AlBGaN₃ (space group #156), at 12 GPa | r2SCAN | (V − V_0)/V_0: -4.633 %
Ag₂AsFO₃ (space group #15), -1.5% uniaxial strain along [100] | SevenNet-0 (machine-learned potential) | average volume per atom: 15 Å3/atom